[DFT (r2SCAN)] antiperovskite Fe₃RhN: states at the Fermi level = 0.61 per eV per atom